Within r2SCAN with HSE06 band edges, interstitial K in KY3F10 [Fm-3m] (in the growth that favours it most) is found to have a ΔHf (EF = E_VBM + Eg/2) of -0.94 eV.
Within r2SCAN, Y3Al2Ge2 [Immm] is found to have a calculated energy band gap of 0.00 eV.
Within r2SCAN, CeYCu2O2S2 [P4mm] is found to have a calculated energy band gap of 0.25 eV.
H in an interstitial position (H_i) in half-Heusler TbPtSb was studied in DD-RSH-CAM (remark: 4f levels left out), where its trap level Et − Ev (+/−) equals 0.12 eV and its trap depth Ec − Et (+/−) equals 0.57 eV.
FeAl [Cmmm] was studied in r2SCAN with spin–orbit coupling, where its magnetic anisotropy constant K equals 0.31 MJ/m³ and its MAE equals 0.049 meV per magnetic atom.
Within r2SCAN with spin–orbit coupling, V3Mo2Fe [P4/mmm] is found to have a Fe orbital moment for magnetization along the c axis of 0.046 μB and an orbital magnetic moment of iron with spins along the a axis of 0.050 μB.
Within r2SCAN, Y2Rh3IrGe4 [P-4m2] is found to have a Vzz(Ir) of -3.03 ×10²¹ V/m², an EFG asymmetry parameter η at the Ir site of 0.00, an absolute value of the nuclear quadrupole coupling constant of iridium of 59.7 MHz and a highest Ir NQR frequency of 29.8 MHz.
Ba3V2S7 [P6_3] was studied in r2SCAN+rVV10, where its root-mean-square displacement of Ba along one axis at 0 K equals 0.043 Å, its root-mean-square displacement of V along one axis at 0 K equals 0.044 Å and its root-mean-square displacement of S along one axis at 0 K equals 0.057 Å.
Ca3Al2Ge3O12 [Ia-3d] (at T = 600 K) was studied in r2SCAN, where its median heat-carrier MFP equals 39 nm, its median group velocity of heat-carrying phonons equals 4.4 km/s and its κ-weighted median phonon relaxation time equals 9.4 ps.
Within r2SCAN+rVV10 with HSE06 band edges, Cmcm TlI(001) on F-43m SiGe(110) (remark: this method missed its lab check) is found to have an Ec(TlI) - Ec(SiGe) of -0.22 eV.
Conduction electrons in MgZn4Se5 [P3m1] was studied in r2SCAN with spin–orbit coupling, where its maximum PF/τ at room temperature equals 1.5 ×10¹⁰ W/(m K² s) and its maximum PF/τ at 600 K equals 3.5 ×10¹⁰ W/(m K² s).
Within r2SCAN, PdCu5Au2 [I4/mmm] is found to have a Vzz(Au) of -10.2 ×10²¹ V/m² and an EFG asymmetry parameter η at the Au site of 0.57.